DFT results

antipolar o-Hf0.5Zr0.5O2 (210) film (Pbca, freestanding, 3 cation layers thick), indexed with a = 10.0 Å, b = 5.2 Å, c = 5.1 Å, alternating Hf/Zr layers, no adsorbates | HSE06 on r2SCAN+rVV10 geometries (remark: this method missed its lab check; it may have no barrier to the lower form; only metastable; the k-mesh can miss a band edge) | bulk-referenced ionization potential (average of the two surfaces): 6.83 eV